monoclinic Li₂TeS₃ (space group P2₁/c) was studied in r2SCAN, where its modulus of rigidity (G) equals 19 GPa and its E equals 46 GPa. MnPt7 (space group Fm-3m) was studied in r2SCAN, where its modulus of rigidity (G) equals 72 GPa and its E equals 197 GPa. orthorhombic KCuNb₃O₉ (space group Pnc2) was studied in r²SCAN+U, where its modulus of rigidity (G) equals 77 GPa and its E equals 195 GPa. Within r²SCAN+rVV10, tetragonal La₄AsTe₇ (space group P4̄m2) is found to have a modulus of rigidity (G) of 32 GPa and an E of 81 GPa. tetragonal GdFe₂B₂ (space group I4/mmm) was studied in r2SCAN, where its modulus of rigidity (G) equals 77 GPa and its E equals 195 GPa. monoclinic AlNbO₄ (space group C2/m) was studied in r2SCAN, where its modulus of rigidity (G) equals 82 GPa and its E equals 216 GPa. Within r2SCAN, monoclinic Y₂Ir₂Si (space group C2/c) is found to have a modulus of rigidity (G) of 40 GPa and an E of 108 GPa. Within r2SCAN, monoclinic NiCo₂Se₄ (space group C2/m) is found to have a modulus of rigidity (G) of 47 GPa and an E of 117 GPa. Within r2SCAN, rhombohedral AlF₃ is found to have a modulus of rigidity (G) of 70 GPa and an E of 140 GPa. Within r2SCAN, tetragonal YTh₂Si₂ (space group P4/mbm) is found to have a modulus of rigidity (G) of 52 GPa and an E of 131 GPa. Within r2SCAN, rhombohedral Th₃N₄ (space group R3̄m) is found to have a modulus of rigidity (G) of 52 GPa and an E of 140 GPa. tetragonal TaNi₉Sb₂ (space group P4/mmm) was studied in r2SCAN, where its modulus of rigidity (G) equals 84 GPa and its E equals 220 GPa. Within r2SCAN, monoclinic HfZrO₄ (space group P2₁/c) is found to have a modulus of rigidity (G) of 104 GPa and an E of 269 GPa. Within r2SCAN, orthorhombic MnRhSi (space group Pnma) is found to have a modulus of rigidity (G) of 77 GPa and an E of 198 GPa. Within r2SCAN, hexagonal CaAuP (space group P6₃/mmc) is found to have a modulus of rigidity (G) of 39 GPa and an E of 101 GPa. Within r2SCAN, orthorhombic YWC₂ (space group Pnma) is found to have a modulus of rigidity (G) of 122 GPa and an E of 307 GPa. Within r²SCAN+U, orthorhombic MnUO₄ (space group Imma) is found to have a modulus of rigidity (G) of 53 GPa and an E of 134 GPa. Within r2SCAN, β-TeO₃ is found to have a modulus of rigidity (G) of 116 GPa and an E of 259 GPa. orthorhombic Ta₆Mo₅Fe (space group Immm) was studied in r2SCAN, where its modulus of rigidity (G) equals 91 GPa and its E equals 241 GPa. Within r2SCAN, Fe5CoGa2 (space group Pbam) is found to have a modulus of rigidity (G) of 71 GPa and an E of 186 GPa. Within r²SCAN+U, monoclinic NiGeO₂ (space group P2₁/c) is found to have a modulus of rigidity (G) of 22 GPa and an E of 53 GPa. tetragonal Zn₂TeSe (space group P4̄m2) was studied in r2SCAN, where its modulus of rigidity (G) equals 27 GPa and its E equals 70 GPa. Within r²SCAN+rVV10, monoclinic Cu₂SiTe₃ (space group Cc) is found to have a modulus of rigidity (G) of 29 GPa and an E of 75 GPa. tetragonal CsK(OH)₂ (space group I4/mcm) was studied in r²SCAN+rVV10, where its modulus of rigidity (G) equals 10 GPa and its E equals 26 GPa.